First-principles data

| compound | symmetry | system | functional | surface formation energy [J m-2] |
|---|---|---|---|---|
| BiCu | P63/mmc | (11-20) surface, 4.4 Å film | DFT-PBE | 0.44 |